- Mn3Ni3SbP2 (P-6, No. 174), with the lattice vectors of Mn3Ni3AsP2: LDA DOS near EF (about ±0.2 eV) 0.658 states/eV per atom, spin polarization near the Fermi level -48.61 %, largest atomic spin magnetic moment 2.564 Bohr magnetons